DFT results

At the r2SCAN meta-GGA level, an O atom (bonded to 1 In, 1 Ga and 1 Zn; 3.55 Å from the defect) at interstitial H (charge -1; as a hydroxyl; nearest metals Zn at 2.2 Å, Ga at 2.4 Å, Ga at 2.6 Å, In at 2.7 Å and Ga at 3.1 Å) in amorphous InGaZnO4 (remark: such values missed their lab check; a learned potential made the glass; the structure isn't a minimum in HSE06; metals trap two of the electrons, and in HSE06 such forms are almost never as stable as charge +1; includes a lasting rearrangement of the glass) shows an electric quadrupole coupling constant C_Q of the O-17 nucleus of 5.93 MHz and a η (EFG) of 0.68.